Calculated properties

1. Pd5SnGe in P4/mmm, neutral Pd-on-Sn antisite, 28-atom cell, from the pure elements: DFT-PBEsol formation energy 2.23 eV